First-principles data

* SnZn2F6 [P-62m, hexagonal]: DFT-PBEsol volume 13.9 Å³/atom
* ordered Hf0.5Ti0.5Au4Zn3 [Cmmm, orthorhombic], -1.2% strain applied along the [100] axis: DFT (r2SCAN) volume 16.3 Å³/atom